First-principles data

| Formula | Symmetry | Case | Method | Substitution energy E_sub [eV] |
|---|---|---|---|---|
| thallium copper zirconium sulfide Tl2Cu2ZrS4 | #2 | P incorporated on the S sublattice (3-fold site), 1 in 12 | r²SCAN | 1.93 |